According to r2SCAN with a full core hole, an O atom (of a hydroxyl; neighbours Ga at 1.89 Å (which has 5 O), Zn at 1.95 Å (4 O); H at 0.968 Å; 0.97 Å from the defect) at interstitial H (charge +1; as a hydroxyl; nearest metals Zn at 2.4 Å, Ga at 2.4 Å, Ga at 2.6 Å, Zn at 2.6 Å and Ga at 2.8 Å) in amorphous GaZnO_x (Ga/Zn = 2/1) (remark: such values missed their lab check; a learned potential made the glass; includes a lasting rearrangement of the glass) has a shift in the O K-edge absorption threshold with respect to the same atom without the defect of 1.99 eV and a shift of the intensity-weighted mean energy of the O K-edge absorption vs. the same atom with the defect absent of 0.77 eV.
According to r2SCAN+rVV10, a bilayer of GaSe-type GaInSe2 (Se-In-Ga-Se from the bottom) on SnSe2 sliding from AbC AccA to AbC BaaB stacking (sites labeled bottom to top, uppercase for anions and lowercase for cations, strained to the same lattice parameter) (remark: not checked against measurements; the shear stress is rough) has a peak interlayer shear stress out of AbC AccA stacking of 306 MPa.
According to rev-vdW-DF2 on r2SCAN+rVV10 geometries, the reaction Zr-O + NH3 → Zr-NH2 + H-O of one molecule with one Zr-O bond in Zr2Al2O7 with an amorphous structure (reaction at one typical 2.17 Å bond, where the attacked Zr has 7 O ligands and the departing O binds 1 Al and 2 Zr at 97° and 107° to that bond) (remark: not checked against measurements; a learned potential made the glass; other bonds change too; the search is unsure in glasses with a metal) has a reactant complex energy with respect to the isolated molecule and the empty glass of 1.65 eV.
According to rev-vdW-DF2, the reaction 3 MoO2Br2(g) + 4 SiH4(g) → Mo(s) + 2 MoOBr3(g) + 4 SiO(g) + 8 H2(g) (remark: this method missed its lab check, putting depositions too far uphill) has a ΔE_elec of reaction of 5.75 eV, a ΔrG at 200 °C, pi = 1 bar for every gas of 0.97 eV, a ΔrG at 300 °C, pi = 1 bar for every gas of 0.06 eV and a ΔrG at 400 °C, pi = 1 bar for every gas of -0.87 eV.
At the r²SCAN level, t-Hf0.5Zr0.5O2:Pr (P42/nmc) with 18.8% Pr on the cation sublattice and 4.69% charge-compensating V_O on the O sublattice (fully relaxed, single Hf13Zr13Pr6O61 SQS) (remark: not checked against measurements; the tetragonal cell is distorted, and is tetragonal only on average; the cell is held, and may deform if free; nearer to cubic than to tetragonal) shows a direction-averaged optical permittivity of 4.75.
At the LAK on r2SCAN geometries level, an O atom (neighbours In at 2.16 Å (which has 6 O), Zn at 2.21 Å (5 O), In at 2.24 Å (4 O), In at 2.25 Å (6 O); 3.24 Å from the defect) at an O vacancy holding one H (charge 0; as H on metal; the missing O was bonded to 1 In, 1 Ga and 1 Zn; nearest metals Ga at 1.7 Å, Zn at 2.2 Å, In at 2.6 Å, Zn at 3.1 Å and Zn at 3.5 Å) in amorphous InGaZnO4 of low density (5.53 g/cm³) (remark: not checked against measurements; a learned potential made the glass; this form is never the stable one in HSE06) shows a ¹⁷O isotropic hfcc of -50.6 MHz, a smallest-magnitude principal component of the oxygen-17 hyperfine interaction of -39.1 MHz, an intermediate-magnitude ¹⁷O A-tensor principal component of -39.6 MHz and a largest-magnitude principal value of the ¹⁷O hyperfine tensor of -73.0 MHz.
At the HSE06 on r2SCAN geometries level, an O atom (bonded to 2 In and 1 Ga; 3.83 Å from the defect) at an O vacancy holding one H (charge -1; as H on metal; the missing O was bonded to 1 In and 2 Ga; nearest metals Ga at 1.6 Å, In at 1.7 Å, Ga at 2.1 Å, In at 3.5 Å and In at 3.6 Å) in amorphous In-Ga-Zn-O (In:Ga:Zn = 4:1:1) (remark: such values missed their lab check; a learned potential made the glass; it may ionize in a larger cell; metals trap two of the electrons, and in HSE06 such forms are almost never as stable as charge +1) shows an electric quadrupole coupling constant C_Q of the O-17 nucleus of 5.22 MHz.
According to HSE06 on r2SCAN geometries, an O atom (bonded to 1 Ga and 3 Zn; 3.91 Å from the defect) at an O vacancy (charge 0; the missing O was bonded to 3 Ga and 1 Zn; nearest metals Ga at 1.6 Å, Ga at 1.7 Å, Ga at 2.1 Å, Zn at 2.4 Å and Ga at 3.1 Å) in amorphous GaZnO_x (Ga/Zn = 1/2) (remark: such values missed their lab check; a learned potential made the glass) has an electric quadrupole coupling constant C_Q of the O-17 nucleus of 2.61 MHz.